First-principles data

| Crystal | Symmetry | System | Method | Result |
|---|---|---|---|---|
| URhIn | P-62m | +1.5% biaxial strain in the (0001) plane | LDA | near-Fermi-level density of states (DOS, window half-width ≈ 0.2 eV) 2.321 states/eV per atom; spin polarization P close to the Fermi level 61.36 %; highest spin magnetic moment among all atomic sites 1.533 Bohr magnetons |
| trigonal RbMgBiCl6 | P312 | - | PBEsol | RI at 193 nm 1.253; optical extinction coefficient at a wavelength of 193 nm 0.544; polarization-averaged long-wavelength refractive index 1.724; optical birefringence (extraordinary minus ordinary) -0.155 |